DFT results

1. fluorinated monoclinic HfO2(001), with 7.6 bridging F per nm², C atom (bonded to H and 2 C; one of 3 alike) of intact adsorbed pyridine, coverage 0.95 per nm²: PBEsol ΔSCF on r²SCAN+rVV10 geometries (remark: its lab check passed, but had no case like this; one of several forms of this termination; the surface is metastable, as it has a lower form) binding energy Eb of the carbon 1s level with respect to the vacuum level of the surface without adsorbates (calibrated to one measured line) 291.20 eV
2. α-cristobalite SiO2(101) with 4.9 single silanols per nm², C atom (in CH5InN; bonded to 3 H and In) of the adsorbed product of the step O-InMe2* + NH3 → O-InMe(NH2)* + CH4 (earlier: InMe3 binds at O-H and loses Me as CH4), coverage 0.61 per nm²: r²SCAN ΔSCF on r²SCAN+rVV10 geometries (remark: its lab check passed, but had no case like this; the product may have lower forms) binding energy Eb of the carbon 1s level with respect to the vacuum level of the surface without adsorbates (calibrated to one measured line) 290.10 eV
3. bare β-Si3N4(10-10), C atom (bonded to 3 H and Si; C-Si 1.87 Å) of intact adsorbed SiMe3(NMe2), coverage 0.76 per nm²: HSE06 ΔSCF on r²SCAN+rVV10 geometries (remark: its lab check passed, but had no case like this; a bond of the surface opens) binding energy Eb of the carbon 1s level with respect to the vacuum level of the surface without adsorbates (calibrated to one measured line) 290.89 eV
4. hydroxyl-covered (0001) face of alpha-Al₂O₃ bearing 15.3 bridged OH groups per square nanometre, C atom (in C7H11NZr; bonded to 3 H and N; one of 2 alike) of the adsorbed product of the step O-H* + O-Zr(C5H5)(NMe2)2* → (O)2Zr(C5H5)(NMe2)* + HNMe2 (earlier: ZrCp(NMe2)3 binds at O-H and loses NMe2 as HNMe2), at a coverage of 0.73/nm²: HSE06 ΔSCF on r²SCAN+rVV10 geometries (remark: its lab check passed, but had no case like this; the product may have lower forms) binding energy Eb of the carbon 1s level with respect to the vacuum level of the surface without adsorbates (calibrated to one measured line) 289.48 eV
5. bare Ge(100), with buckled dimers (p(2×2)), C atom (bonded to O and 2 C, and to Ge of the surface) of intact adsorbed hexafluoroacetylacetone (enol), coverage 0.78 per nm²: PBEsol ΔSCF on r²SCAN+rVV10 geometries (remark: its lab check passed, but had no case like this) binding energy Eb of the carbon 1s level with respect to the vacuum level of the surface without adsorbates (calibrated to one measured line) 290.88 eV
6. bare (0001)-oriented cobalt surface, C atom (in CH3; bonded to 3 H, and to 3 Co of the surface; one of 3 alike) of the adsorbed product of the step AlMe* → Al* + Me* (earlier: AlMe3 monomer dissociates at its bond to Me, then the fragment gives Me to the face), at a coverage of 1.19/nm²: RPBE ΔSCF on r²SCAN+rVV10 geometries (remark: its lab check passed, but had no case like this; the product may have lower forms) C 1s core-level binding energy (CLBE, Fermi-level reference, aligned to one measured peak) 283.97 eV
7. bare hexagonal La2O3(0001), C atom (bonded to 3 H and C; one of 2 alike) of intact adsorbed acetylacetone (enol), coverage 0.83 per nm²: r²SCAN ΔSCF on r²SCAN+rVV10 geometries (remark: its lab check passed, but had no case like this; at best metastable, as a reacted form is lower; a little less sure, as it converged slowly) binding energy Eb of the carbon 1s level with respect to the vacuum level of the surface without adsorbates (calibrated to one measured line) 289.46 eV
8. hydroxylated wurtzite ZnO(0001) (5.6 bridging OH/nm²), C atom (bonded to O and 2 C) of intact adsorbed acetylacetone (enol), at a coverage of 0.92/nm²: HSE06 ΔSCF on r²SCAN+rVV10 geometries (remark: the slab has an unscreened polarization field; the slab's own field lowers the top's lines by roughly 0.2 eV against the substrate's; at best metastable, as a reacted form is lower; a bond of the surface opens; less sure, as electrons probably drifted into a level that the hole pulls down) binding energy Eb of the carbon 1s level with respect to the vacuum level of the surface without adsorbates (calibrated to one measured line) 290.17 eV
9. W(110), with half a layer of O in threefold hollows (2×1), C atom (in C3H9Si; bonded to 3 H and Si; one of 3 alike) of the adsorbed product of the step SiMe3(NMe2) → SiMe3* + NMe2*, coverage 0.88 per nm²: PBEsol ΔSCF on r²SCAN+rVV10 geometries (remark: its lab check passed, but had no case like this; the product may have lower forms; the hole is probably overscreened in this small cell) C 1s core-level binding energy (CLBE, Fermi-level reference, aligned to one measured peak) 284.42 eV
10. bare (0001)-oriented ruthenium surface, C atom (in C7H9; bonded to 3 H and C) of the adsorbed product of the step Ru(EtCp)2 → Ru(EtCp)* + EtCp*, at a coverage of 0.99/nm²: r²SCAN ΔSCF on r²SCAN+rVV10 geometries (remark: its lab check passed, but had no case like this; the product may have lower forms) C 1s core-level binding energy (CLBE, Fermi-level reference, aligned to one measured peak) 284.98 eV
11. Si(100)-(2×1), with one H on each dimer atom, C atom (in C7H9Mn; bonded to 3 H and C) of the adsorbed product of the step Si-H* + Mn(EtCp)2 → Si-Mn(EtCp)* + EtCpH, coverage 0.85 per nm²: r²SCAN ΔSCF on r²SCAN+rVV10 geometries (remark: its lab check passed, but had no case like this; the product may have lower forms) binding energy Eb of the carbon 1s level with respect to the vacuum level of the surface without adsorbates (calibrated to one measured line) 289.90 eV
12. AlN(10-10) (clean surface), C atom (bonded to O and Mo; C-O 1.14 Å, C-Mo 2.06 Å; one of 2 alike) of intact adsorbed Mo(CO)6, at a coverage of 1.08/nm²: HSE06 ΔSCF on r²SCAN+rVV10 geometries (remark: its lab check passed, but had no case like this; a bond of the surface opens) binding energy Eb of the carbon 1s level with respect to the vacuum level of the surface without adsorbates (calibrated to one measured line) 291.04 eV
13. GaN(0001) with OH (θ = 3/4) and H₂O (θ = 1/4) coadsorbed on separate top-layer Ga atoms, C atom (in C2H5Zn; bonded to 2 H, C and Zn) of the adsorbed product of the step O-H* + ZnEt2 → O-ZnEt* + C2H6, at a coverage of 0.95/nm²: HSE06 ΔSCF on r²SCAN+rVV10 geometries (remark: its lab check passed, but had no case like this; the slab has an unscreened polarization field; the surface is metastable, as it has a lower form; the slab's own field lowers the top's lines by roughly 0.2 eV against the substrate's; the product may have lower forms) binding energy Eb of the carbon 1s level with respect to the vacuum level of the surface without adsorbates (calibrated to one measured line) 287.99 eV
14. bare (111)-oriented aluminum surface, C atom (in C4O4W; bonded to O and W; one of 4 alike) of the adsorbed product of the step W(CO)5* → W(CO)4* + CO* (earlier: W(CO)6 dissociates at its bond to CO), at a coverage of 0.91/nm²: r²SCAN ΔSCF on r²SCAN+rVV10 geometries (remark: its lab check passed, but had no case like this; the product may have lower forms) C 1s core-level binding energy (CLBE, Fermi-level reference, aligned to one measured peak) 285.92 eV
15. hydroxyl-terminated monoclinic ZrO₂ (-111) (terminal OH: 2.3 nm⁻², bridging OH: 2.3 nm⁻², H₂O: 2.3 nm⁻²), C atom (in C2H6Ga; bonded to 3 H and Ga; one of 2 alike) of the adsorbed product of the step O-H* + GaMe3 → O-GaMe2* + CH4, at a coverage of 0.75/nm²: r²SCAN ΔSCF on r²SCAN+rVV10 geometries (remark: its lab check passed, but had no case like this; the product may have lower forms) binding energy Eb of the carbon 1s level with respect to the vacuum level of the surface without adsorbates (calibrated to one measured line) 288.25 eV
16. bare (110)-oriented molybdenum surface, C atom (bonded to H, 2 C and Co; one of 3 alike) of intact adsorbed CoCp2, at a coverage of 0.89/nm²: RPBE ΔSCF on r²SCAN+rVV10 geometries (remark: its lab check passed, but had no case like this; partly dissociated, with a bond stretched by over 18%) C 1s core-level binding energy (CLBE, Fermi-level reference, aligned to one measured peak) 284.08 eV